Calculated properties

GGA-PBE run on AlNbO4 (P-4m2), 20 GPa finished: volume strain εV = -8.880 %
GGA-PBEsol run on SiIn (I-4m2), 1.5 GPa finished: volume strain εV = -2.066 %
rVV10 run on GaInNAs (R3m), 2 GPa finished: volume strain εV = -3.608 %
GGA-PBE run on YAgO3 (P6_3cm), 16 GPa finished: volume strain εV = -9.318 %